Calculated properties

[PBEsol] Ta (space group Im-3m), randomly placed I atoms on Ta sites, 6.0 per 100 lattice sites: typical distance from I to the nearest I = 3.80 Å, typical distance from I to the nearest Ta = 2.83 Å, typical distance from Ta to the nearest Ta = 2.79 Å